First-principles data

1. VMnB4 (space group P6/mmm): r²SCAN field gradient Vzz (V) 1.40 ×10²¹ V/m², field gradient's asymmetry (V) 0.00, quadrupole coupling size (V) 1.76 MHz, highest NQR line (V) 0.377 MHz, field gradient Vzz (Mn) 2.45 ×10²¹ V/m², field gradient's asymmetry (Mn) 0.00
2. Co2CaC2 (space group I4/mmm): r²SCAN field gradient Vzz (Ca) -2.33 ×10²¹ V/m², field gradient's asymmetry (Ca) 0.00, quadrupole coupling size (Ca) 2.30 MHz, highest NQR line (Ca) 0.493 MHz, field gradient Vzz (Co) -0.81 ×10²¹ V/m², field gradient's asymmetry (Co) 0.00
3. CH4FMgNa3O7P2 (space group P21/m): r²SCAN+rVV10 field gradient Vzz (Mg) -1.26 ×10²¹ V/m², field gradient's asymmetry (Mg) 0.83, quadrupole coupling size (Mg) 6.08 MHz, highest NQR line (Mg) 1.65 MHz, field gradient Vzz (C) -0.49 ×10²¹ V/m², field gradient's asymmetry (C) 0.79
4. AlVO4 (space group I-4): r²SCAN field gradient Vzz (Al) 0.00 ×10²¹ V/m², field gradient Vzz (V) -0.128 ×10²¹ V/m², field gradient's asymmetry (V) 0.00, quadrupole coupling size (V) 0.161 MHz, highest NQR line (V) 0.035 MHz, field gradient Vzz (O) 4.22 ×10²¹ V/m²
5. MgYKCl6 (space group P-31c): r²SCAN+rVV10 field gradient Vzz (K) -0.36 ×10²¹ V/m², field gradient's asymmetry (K) 0.00, quadrupole coupling size (K) 0.520 MHz, highest NQR line (K) 0.260 MHz, field gradient Vzz (Y) 1.46 ×10²¹ V/m², field gradient's asymmetry (Y) 0.00
6. La2RhPd (space group C2/m): r²SCAN field gradient Vzz (Rh) -6.94 ×10²¹ V/m², field gradient's asymmetry (Rh) 0.86, field gradient Vzz (Pd) 4.83 ×10²¹ V/m², field gradient's asymmetry (Pd) 0.34, quadrupole coupling size (Pd) 77.1 MHz, highest NQR line (Pd) 22.6 MHz
7. Au4Ba2Ge5 (space group Fmmm): r²SCAN field gradient Vzz (Ba) 4.93 ×10²¹ V/m², field gradient's asymmetry (Ba) 0.69, quadrupole coupling size (Ba) 28.1 MHz, highest NQR line (Ba) 15.1 MHz
8. FeMoTa4 (space group P4/mmm): r²SCAN field gradient Vzz (Mo) 2.18 ×10²¹ V/m², field gradient's asymmetry (Mo) 0.00, quadrupole coupling size (Mo) 1.16 MHz, highest NQR line (Mo) 0.348 MHz, field gradient Vzz (Fe) -2.75 ×10²¹ V/m², field gradient's asymmetry (Fe) 0.00
9. CuNiSb4 (space group P21/c): r²SCAN field gradient Vzz (Ni) -2.25 ×10²¹ V/m², field gradient's asymmetry (Ni) 0.12, quadrupole coupling size (Ni) 8.83 MHz, highest NQR line (Ni) 4.43 MHz, field gradient Vzz (Cu) -1.07 ×10²¹ V/m², field gradient's asymmetry (Cu) 0.03
10. TiVRh2 (space group Amm2): r²SCAN field gradient Vzz (Ti) -0.56 ×10²¹ V/m², field gradient's asymmetry (Ti) 0.82, quadrupole coupling size (Ti) 3.36 MHz, highest NQR line (Ti) 0.668 MHz, field gradient Vzz (V) 1.33 ×10²¹ V/m², field gradient's asymmetry (V) 0.60
11. Al3Hf2Ge3 (space group P-4m2): r²SCAN field gradient Vzz (Hf) -5.20 ×10²¹ V/m², field gradient's asymmetry (Hf) 0.16, quadrupole coupling size (Hf) 423 MHz, highest NQR line (Hf) 90.5 MHz
12. TaKI6 (space group F-43m): r²SCAN+rVV10 field gradient Vzz (K) 0.00 ×10²¹ V/m², field gradient Vzz (Ta) 0.00 ×10²¹ V/m², field gradient Vzz (I) 31.8 ×10²¹ V/m², field gradient's asymmetry (I) 0.31, quadrupole coupling size (I) 528 MHz, highest NQR line (I) 156 MHz